Computed values

According to rev-vdW-DF2, CH<sub>3</sub>NCH<sub>2</sub> adsorbed on the Mo(110) surface has a change in zero-point energy upon adsorption of 0 eV, a net atoms-in-molecules (AIM) charge of the adsorbate of -0.87 e, a ΔΦ upon adsorption (1 adsorbate per 1.12 nm²) of -0.53 eV and an ω<sub>max</sub> of the adsorbate (harmonic) of 2995 cm⁻¹.
At the r2SCAN level, layered hexagonal Al<sub>0.67</sub>Sc<sub>0.33</sub>N co-doped with 2.08 cat% Mg and 2.08 cat% Ti, held flat (no applied stress, one SQS realization with cell contents Al<sub>30</sub>Sc<sub>16</sub>TiMgN<sub>48</sub>) (remark: not checked against measurements) shows a unit-cell edge length a of 3.443 Å and a unit-cell parameter c of 4.292 Å.